Relaxed structures from a DFT study of Nb on Si's site at the Lomer edge dislocation in Si (Fd-3m)

They can include metastable forms and reference structures, such as a clean host or a free molecule. Learned potentials proposed many of the starting structures, and made any amorphous part.

The defect in the dipole's cell (NbSi559, charge +1), relaxed in r2SCAN:
560
Lattice="19.118 -19.3038 -1.9265 19.1181 19.3038 1.9234 0 0 15.3992" pbc="T T T"
Si 19.192 -17.248 -0.002
Si 21.21 -15.866 -0.002
Si 17.383 -15.84 -0.002
Si 15.892 -11.676 -0.001
Si 19.625 -11.738 -0.002
Si 23.465 -11.734 -0.002
Si 12.126 -11.551 -0.002
Si 25.447 -10.372 -0.002
Si 14.051 -10.284 -0.002
Si 17.782 -10.315 -0.002
Si 21.549 -10.345 -0.002
Si 8.274 -6.474 -0.001
Si 12.121 -6.466 -0.001
Si 15.844 -6.282 -0.001
Si 19.541 -6.182 -0.002
Si 23.404 -6.17 -0.002
Si 27.366 -6.049 -0.002
Si 31.281 -6.037 -0.002
Si 10.197 -5.238 -0.001
Si 6.494 -5.022 -0.001
Si 13.906 -5.013 -0.001
Si 17.603 -4.783 -0.002
Si 21.409 -4.798 -0.002
Si 25.308 -4.76 -0.002
Si 33.341 -4.739 -0.002
Si 29.322 -4.578 -0.002
Si 9.021 -1.234 -0.001
Si 11.409 -1.237 0
Si 22.791 -0.872 0
Si 5.413 -0.765 0
Si 1.541 -0.708 0
Si 15.052 -0.726 -0.001
Si 35.904 -0.666 -0.003
Si 26.706 -0.583 -0.003
Si 31.965 -0.546 -0.003
Si 19.196 -0.367 -0.002
Si 18.847 -18.592 1.924
Si 17.574 -14.484 1.923
Si 21.39 -14.496 1.923
Si 19.527 -13.106 1.923
Si 23.391 -13.136 1.922
Si 15.821 -12.99 1.923
Si 10.194 -9.011 1.923
Si 14.057 -8.996 1.922
Si 17.785 -8.976 1.922
Si 21.551 -8.954 1.923
Si 25.451 -8.938 1.923
Si 29.315 -8.931 1.924
Si 8.26 -7.751 1.924
Si 12.127 -7.743 1.923
Si 15.903 -7.605 1.919
Si 19.631 -7.555 1.921
Si 23.473 -7.573 1.922
Si 27.381 -7.492 1.925
Si 10.205 -3.992 1.924
Si 6.593 -3.719 1.923
Si 13.83 -3.705 1.919
Si 17.461 -3.37 1.884
Si 21.236 -3.432 1.929
Si 25.218 -3.39 1.945
Si 33.47 -3.343 1.923
Si 29.333 -3.12 1.924
Si 8.517 -2.474 1.92
Si 11.897 -2.476 1.925
Si 4.991 -2.099 1.925
Si 15.431 -2.078 1.914
Si 35.573 -2.019 1.922
Si 19.292 -1.939 1.864
Si 27.086 -1.916 1.933
Si 31.576 -1.896 1.923
Si 7.934 1.895 1.924
Si 12.441 1.895 1.923
Si 3.933 2.022 1.925
Si 16.419 2.032 1.921
Si 24.085 2.037 1.903
Si 34.512 2.102 1.922
Si 27.602 2.461 1.921
Si 30.987 2.48 1.922
Si 10.185 3.11 1.923
Si 6.038 3.343 1.924
Si 14.32 3.356 1.927
Si 22.058 3.38 1.865
Si 25.667 3.697 1.909
Si 32.912 3.725 1.921
Si 29.289 3.988 1.922
Si 8.254 7.481 1.924
Si 12.125 7.484 1.925
Si 16.023 7.586 1.928
Si 19.872 7.568 1.926
Si 23.6 7.614 1.923
Si 27.375 7.742 1.922
Si 10.19 8.925 1.925
Si 14.045 8.945 1.925
Si 17.948 8.962 1.925
Si 21.719 8.985 1.922
Si 25.449 9.001 1.923
Si 29.308 9.011 1.922
Si 23.683 12.995 1.923
Si 16.114 13.138 1.924
Si 19.978 13.111 1.924
Si 18.114 14.499 1.924
Si 21.93 14.489 1.923
Si 23.133 -2.096 1.968
Si 20.094 2.057 2.04
Si 18.189 3.522 1.966
Si 19.196 -17.248 3.848
Si 21.212 -15.866 3.848
Si 17.387 -15.84 3.848
Si 15.891 -11.676 3.847
Si 19.624 -11.738 3.847
Si 23.465 -11.734 3.847
Si 12.126 -11.551 3.846
Si 25.446 -10.372 3.848
Si 14.051 -10.284 3.846
Si 17.781 -10.314 3.846
Si 21.548 -10.345 3.847
Si 12.122 -6.466 3.846
Si 15.852 -6.271 3.83
Si 19.533 -6.186 3.845
Si 23.405 -6.174 3.85
Si 31.28 -6.034 3.848
Si 10.194 -5.241 3.849
Si 6.495 -5.023 3.847
Si 13.907 -5.012 3.843
Si 17.611 -4.762 3.816
Si 21.405 -4.811 3.849
Si 33.341 -4.739 3.849
Si 9.005 -1.243 3.848
Si 11.387 -1.245 3.849
Si 5.41 -0.765 3.85
Si 14.979 -0.76 3.845
Si 1.539 -0.709 3.85
Si 18.844 -0.708 3.843
Si 22.736 -0.691 3.849
Si 35.903 -0.665 3.847
Si 26.675 -0.556 3.848
Si 31.962 -0.544 3.848
Si 7.545 0.544 3.849
Si 12.841 0.547 3.848
Si 3.602 0.668 3.85
Si 16.78 0.68 3.846
Si 34.095 0.768 3.847
Si 30.502 1.244 3.848
Si 10.186 4.571 3.849
Si 6.164 4.74 3.849
Si 21.883 4.757 3.831
Si 25.591 5.001 3.838
Si 33.011 5.026 3.846
Si 29.305 5.237 3.845
Si 8.226 6.034 3.849
Si 19.962 6.193 3.846
Si 23.647 6.264 3.823
Si 27.376 6.459 3.841
Si 31.227 6.475 3.845
Si 21.723 10.321 3.848
Si 25.453 10.288 3.846
Si 16.036 11.737 3.85
Si 19.879 11.743 3.848
Si 23.613 11.681 3.847
Si 22.122 15.844 3.849
Si 18.295 15.869 3.849
Si 20.312 17.251 3.848
Si 8.272 -6.479 3.851
Si 27.369 -6.054 3.857
Si 25.313 -4.772 3.866
Si 29.32 -4.577 3.851
Si 20.665 0.695 3.901
Si 24.534 0.747 3.854
Si 28.12 1.243 3.85
Si 14.203 4.747 3.854
Si 18.065 4.859 3.89
Si 12.143 6.038 3.851
Si 16.072 6.201 3.864
Si 14.055 10.376 3.851
Si 17.955 10.351 3.85
Si 12.13 11.823 3.85
Si 18.848 -18.592 5.773
Si 17.576 -14.483 5.773
Si 21.39 -14.495 5.773
Si 19.527 -13.104 5.773
Si 23.391 -13.136 5.772
Si 15.824 -12.987 5.774
Si 10.191 -9.016 5.772
Si 14.059 -8.991 5.766
Si 17.781 -8.977 5.771
Si 21.548 -8.954 5.772
Si 25.45 -8.939 5.774
Si 29.316 -8.933 5.776
Si 8.25 -7.765 5.772
Si 12.124 -7.744 5.771
Si 15.906 -7.596 5.76
Si 19.626 -7.557 5.77
Si 23.47 -7.575 5.774
Si 27.382 -7.496 5.778
Si 10.193 -3.994 5.773
Si 6.584 -3.722 5.773
Si 13.807 -3.718 5.772
Si 17.391 -3.451 5.767
Si 21.217 -3.441 5.772
Si 25.174 -3.354 5.774
Si 33.466 -3.341 5.772
Si 29.32 -3.113 5.773
Si 8.506 -2.477 5.773
Si 11.883 -2.479 5.774
Si 4.987 -2.099 5.774
Si 15.402 -2.092 5.771
Si 19.203 -2.05 5.774
Si 23.063 -2.035 5.779
Si 35.57 -2.019 5.772
Si 27.065 -1.903 5.775
Si 31.57 -1.894 5.773
Si 7.935 1.894 5.774
Si 12.443 1.895 5.774
Si 3.935 2.021 5.774
Si 16.44 2.024 5.775
Si 20.299 2.058 5.8
Si 24.107 2.088 5.774
Si 34.519 2.102 5.772
Si 27.624 2.479 5.774
Si 31 2.479 5.772
Si 10.188 3.109 5.774
Si 6.04 3.342 5.774
Si 14.334 3.345 5.775
Si 18.275 3.444 5.779
Si 22.117 3.444 5.781
Si 25.698 3.716 5.773
Si 32.922 3.725 5.772
Si 29.312 3.995 5.774
Si 8.254 7.481 5.774
Si 12.125 7.485 5.776
Si 16.02 7.591 5.785
Si 19.879 7.563 5.774
Si 23.592 7.594 5.756
Si 27.372 7.737 5.767
Si 10.19 8.925 5.775
Si 14.043 8.948 5.779
Si 17.952 8.958 5.773
Si 21.722 8.982 5.771
Si 25.441 8.987 5.761
Si 29.306 9.008 5.769
Si 23.684 12.993 5.772
Si 16.115 13.138 5.775
Si 19.979 13.109 5.774
Si 18.115 14.499 5.774
Si 21.931 14.487 5.773
Si 19.196 -17.248 7.698
Si 21.212 -15.866 7.698
Si 17.387 -15.84 7.698
Si 15.891 -11.673 7.699
Si 19.623 -11.736 7.698
Si 23.464 -11.734 7.697
Si 12.132 -11.543 7.7
Si 25.446 -10.374 7.697
Si 14.058 -10.271 7.699
Si 17.78 -10.311 7.698
Si 21.547 -10.344 7.697
Si 8.268 -6.482 7.695
Si 12.114 -6.471 7.697
Si 15.83 -6.301 7.698
Si 19.528 -6.193 7.698
Si 23.398 -6.171 7.697
Si 27.357 -6.042 7.697
Si 31.276 -6.032 7.698
Si 10.189 -5.243 7.697
Si 6.491 -5.024 7.698
Si 13.899 -5.02 7.698
Si 17.583 -4.806 7.698
Si 21.395 -4.811 7.697
Si 25.294 -4.75 7.697
Si 33.338 -4.738 7.697
Si 29.314 -4.573 7.698
Si 9.002 -1.245 7.698
Si 11.383 -1.246 7.699
Si 5.409 -0.766 7.699
Si 14.973 -0.763 7.698
Si 1.539 -0.709 7.699
Si 18.844 -0.709 7.698
Si 22.728 -0.676 7.698
Si 35.903 -0.665 7.697
Si 26.672 -0.55 7.697
Si 31.963 -0.543 7.697
Si 7.543 0.544 7.699
Si 12.838 0.545 7.699
Si 3.602 0.668 7.699
Si 16.78 0.67 7.698
Si 20.658 0.695 7.698
Si 24.536 0.754 7.698
Si 34.096 0.769 7.697
Si 28.124 1.243 7.697
Si 30.505 1.246 7.698
Si 10.189 4.57 7.699
Si 6.165 4.74 7.699
Si 14.21 4.743 7.699
Si 18.102 4.817 7.698
Si 21.923 4.821 7.698
Si 25.606 5.02 7.697
Si 33.015 5.028 7.697
Si 29.316 5.244 7.698
Si 8.227 6.033 7.699
Si 12.149 6.035 7.698
Si 16.097 6.176 7.699
Si 19.971 6.196 7.698
Si 23.678 6.306 7.698
Si 27.39 6.47 7.698
Si 31.236 6.482 7.699
Si 17.958 10.348 7.699
Si 21.726 10.317 7.697
Si 25.441 10.267 7.696
Si 14.05 10.383 7.699
Si 16.038 11.735 7.699
Si 19.881 11.74 7.698
Si 23.615 11.677 7.697
Si 12.127 11.826 7.7
Si 22.118 15.844 7.698
Si 18.293 15.87 7.698
Si 20.309 17.252 7.698
Si 18.847 -18.592 9.623
Si 17.573 -14.483 9.623
Si 21.389 -14.495 9.622
Si 19.526 -13.105 9.623
Si 23.39 -13.136 9.622
Si 15.821 -12.988 9.624
Si 10.196 -9.01 9.626
Si 14.061 -8.989 9.631
Si 17.782 -8.976 9.626
Si 21.549 -8.954 9.623
Si 25.45 -8.939 9.621
Si 29.316 -8.934 9.618
Si 8.26 -7.75 9.625
Si 12.129 -7.74 9.627
Si 15.908 -7.594 9.638
Si 19.627 -7.556 9.625
Si 23.471 -7.575 9.621
Si 27.382 -7.496 9.616
Si 10.192 -3.996 9.622
Si 6.584 -3.722 9.624
Si 13.807 -3.719 9.624
Si 17.391 -3.451 9.628
Si 21.217 -3.441 9.623
Si 25.174 -3.354 9.62
Si 33.466 -3.341 9.622
Si 29.32 -3.113 9.622
Si 8.506 -2.477 9.624
Si 11.881 -2.481 9.623
Si 4.987 -2.099 9.624
Si 15.402 -2.092 9.625
Si 19.203 -2.05 9.622
Si 23.064 -2.035 9.617
Si 35.57 -2.019 9.621
Si 27.065 -1.903 9.62
Si 31.57 -1.894 9.621
Si 7.935 1.894 9.623
Si 12.443 1.895 9.624
Si 3.935 2.021 9.624
Si 16.44 2.025 9.621
Si 20.299 2.058 9.597
Si 24.107 2.088 9.621
Si 34.519 2.102 9.621
Si 27.624 2.478 9.62
Si 31 2.48 9.623
Si 10.187 3.109 9.623
Si 6.04 3.342 9.624
Si 14.334 3.345 9.622
Si 18.275 3.444 9.617
Si 22.116 3.444 9.615
Si 25.698 3.716 9.622
Si 32.922 3.726 9.622
Si 29.312 3.995 9.622
Si 8.254 7.479 9.623
Si 12.127 7.482 9.622
Si 16.021 7.591 9.612
Si 19.88 7.564 9.622
Si 23.593 7.595 9.639
Si 27.375 7.739 9.628
Si 10.193 8.92 9.623
Si 14.044 8.947 9.618
Si 17.952 8.958 9.625
Si 21.723 8.983 9.625
Si 25.442 8.989 9.633
Si 29.308 9.011 9.625
Si 23.682 12.992 9.622
Si 16.113 13.139 9.623
Si 19.977 13.109 9.622
Si 18.113 14.499 9.623
Si 21.929 14.487 9.622
Si 19.192 -17.248 11.548
Si 21.21 -15.866 11.547
Si 17.382 -15.84 11.547
Si 15.891 -11.675 11.549
Si 19.624 -11.738 11.548
Si 23.465 -11.734 11.547
Si 12.126 -11.55 11.55
Si 25.446 -10.372 11.547
Si 10.19 -10.293 11.549
Si 21.548 -10.345 11.548
Si 23.405 -6.174 11.545
Si 27.369 -6.054 11.538
Si 31.28 -6.036 11.545
Si 21.405 -4.811 11.546
Si 25.313 -4.771 11.529
Si 33.34 -4.739 11.546
Si 29.321 -4.578 11.543
Si 9.006 -1.243 11.549
Si 11.387 -1.246 11.548
Si 5.41 -0.765 11.549
Si 1.539 -0.709 11.549
Si 22.736 -0.69 11.547
Si 35.903 -0.665 11.546
Si 26.675 -0.556 11.546
Si 31.962 -0.544 11.546
Si 7.545 0.544 11.549
Si 12.841 0.547 11.549
Si 3.602 0.668 11.549
Si 16.78 0.68 11.55
Si 20.664 0.695 11.494
Si 24.533 0.747 11.541
Si 34.095 0.768 11.546
Si 28.12 1.242 11.543
Si 30.502 1.244 11.547
Si 10.186 4.57 11.548
Si 6.164 4.74 11.548
Si 14.203 4.747 11.544
Si 18.065 4.859 11.507
Si 33.011 5.028 11.547
Si 29.307 5.24 11.548
Si 8.225 6.033 11.549
Si 12.144 6.037 11.547
Si 16.072 6.2 11.534
Si 19.962 6.194 11.55
Si 31.23 6.479 11.547
Si 21.723 10.322 11.548
Si 25.453 10.289 11.549
Si 14.054 10.376 11.546
Si 17.955 10.352 11.547
Si 16.036 11.737 11.548
Si 19.879 11.743 11.548
Si 23.614 11.682 11.549
Si 12.129 11.822 11.547
Si 22.118 15.844 11.547
Si 18.293 15.869 11.548
Si 20.309 17.251 11.547
Si 14.052 -10.283 11.551
Si 17.782 -10.313 11.55
Si 8.275 -6.474 11.551
Si 12.123 -6.464 11.552
Si 15.854 -6.27 11.567
Si 19.534 -6.186 11.551
Si 10.197 -5.237 11.551
Si 6.495 -5.021 11.551
Si 13.908 -5.01 11.555
Si 17.612 -4.762 11.58
Si 14.979 -0.76 11.551
Si 18.844 -0.708 11.552
Si 21.884 4.759 11.563
Si 25.592 5.002 11.556
Si 23.648 6.265 11.572
Si 27.377 6.46 11.553
Si 23.133 -2.094 13.428
Si 20.096 2.057 13.357
Si 18.19 3.521 13.431
Si 18.848 -18.592 13.473
Si 17.574 -14.484 13.473
Si 21.389 -14.496 13.472
Si 19.526 -13.106 13.472
Si 23.39 -13.136 13.472
Si 15.822 -12.99 13.473
Si 10.194 -9.011 13.474
Si 14.057 -8.996 13.474
Si 17.785 -8.976 13.475
Si 21.551 -8.954 13.472
Si 25.451 -8.938 13.472
Si 29.315 -8.932 13.471
Si 8.258 -7.752 13.474
Si 12.127 -7.743 13.474
Si 15.903 -7.604 13.478
Si 19.631 -7.555 13.475
Si 23.473 -7.573 13.472
Si 27.381 -7.492 13.47
Si 10.207 -3.989 13.475
Si 6.593 -3.718 13.476
Si 13.831 -3.704 13.479
Si 17.461 -3.37 13.512
Si 21.236 -3.431 13.466
Si 25.217 -3.389 13.45
Si 33.47 -3.343 13.472
Si 29.333 -3.12 13.47
Si 8.518 -2.473 13.477
Si 11.898 -2.473 13.475
Si 4.991 -2.099 13.474
Si 15.432 -2.077 13.482
Si 35.572 -2.019 13.471
Si 19.292 -1.939 13.532
Si 27.086 -1.917 13.461
Si 31.576 -1.896 13.471
Si 7.933 1.895 13.474
Si 12.44 1.895 13.475
Si 3.933 2.022 13.474
Si 16.419 2.032 13.475
Si 24.085 2.039 13.492
Si 34.512 2.102 13.471
Si 27.603 2.462 13.472
Si 30.988 2.481 13.472
Si 10.185 3.11 13.474
Si 6.038 3.343 13.473
Si 14.321 3.354 13.471
Si 22.059 3.382 13.529
Si 25.667 3.698 13.484
Si 32.913 3.726 13.472
Si 29.29 3.989 13.471
Si 8.254 7.481 13.473
Si 12.125 7.484 13.472
Si 16.023 7.586 13.469
Si 19.872 7.569 13.469
Si 23.6 7.614 13.472
Si 27.375 7.743 13.473
Si 10.19 8.925 13.472
Si 14.045 8.944 13.472
Si 17.947 8.962 13.472
Si 21.719 8.986 13.473
Si 25.449 9.001 13.472
Si 23.684 12.996 13.473
Si 16.114 13.138 13.473
Si 19.978 13.111 13.473
Si 18.114 14.499 13.473
Si 21.93 14.488 13.473
Si 7.548 0.544 15.399
Si 12.875 0.553 15.399
Si 3.604 0.668 15.399
Si 16.883 0.712 15.398
Si 24.533 0.678 15.397
Si 34.096 0.767 15.396
Nb 21.27 1.235 15.4
Si 28.123 1.235 15.396
Si 30.506 1.242 15.397
Si 10.186 4.571 15.398
Si 6.164 4.74 15.398
Si 14.202 4.748 15.398
Si 18.08 4.838 15.398
Si 21.901 4.821 15.397
Si 25.597 5.015 15.397
Si 33.011 5.026 15.397
Si 29.306 5.236 15.397
Si 8.225 6.035 15.398
Si 12.143 6.04 15.398
Si 16.081 6.191 15.398
Si 19.954 6.207 15.398
Si 23.672 6.304 15.397
Si 27.384 6.466 15.397
Si 31.228 6.475 15.396
Si 21.722 10.322 15.397
Si 25.451 10.287 15.397
Si 14.054 10.376 15.398
Si 17.954 10.351 15.398
Si 16.036 11.737 15.398
Si 19.878 11.744 15.398
Si 23.613 11.682 15.397
Si 12.129 11.823 15.398
Si 22.121 15.845 15.398
Si 18.295 15.869 15.398
Si 20.312 17.252 15.398
